DFT results

compound & space group & method & heat of formation [eV/atom] \\
\hline
tetragonal V$_{4}$GaSi & P4/mmm & DFT-LDA & -0.4 \\
orthorhombic Nb$_{3}$Mo$_{2}$Cu & Cmmm & MACE-MPA-0 (machine-learned potential) & 0.0 \\
LiInO2 & R-3m & SevenNet-l3i5 (machine-learned potential) & -1.6 \\
rhombohedral Li$_{4}$SrAs$_{2}$ & R-3m & PET-MAD-S 1.6 (machine-learned potential) & -1.0 \\